DFT-r2SCAN predicts that Se substituting for Li in ferroelectric LiTaO3 [R3c] (1 in 8) (remark: doubtful) has a unit cell dimension c of 13.70 Å.